{"compound": "Cd2Br3Cl", "space_group": "Fmm2", "method": "RPBE+D3", "remark": "doubtful: it includes the strain energy of another functional's geometry", "energy of mixing from CdCl2 and CdBr2 in the P-4m2 structure [meV/atom]": 2.758}